Simulation summary

Task: estimate the r²SCAN result for an O atom (bonded to 2 In and 1 Zn; 3.87 Å from the defect) at an O vacancy (charge +2; the missing O was bonded to 2 In and 1 Zn; nearest metals Zn at 2.8 Å, In at 2.9 Å, Zn at 3.2 Å, In at 3.3 Å and Ga at 3.6 Å) in amorphous InGaZnO4 with a low mass density of 5.53 g cm⁻³ (remark: not checked against measurements; a learned potential made the glass; without the cell's charged background, about 0.2 eV higher per unit of positive charge; with the core hole its sign may differ).
Answer: O 1s binding energy shift in the initial-state approximation, relative to the O mean in the pristine film -0.05 eV and O 1s BE shift (initial state only, same atom, defective minus pristine) 0.01 eV